Computed values

At the r2SCAN+rVV10 level, the reaction MoCl5 → MoCl4* + Cl* at a full inhibitor layer of acetic acid (bound by AcOH → C2H3O2* + ½ H2; 7.6 per nm²) on Ru (0001), bare (1.57 nm² surface unit cell) (remark: the inhibitors move aside, over an unknown barrier) shows a Bader charge of the reacting Ru atom at the transition state of 0.12 e, a Bader charge of the reacting Mo atom at the transition state of 1.82 e and a Bader charge of the reacting Cl atom at the transition state of -0.65 e.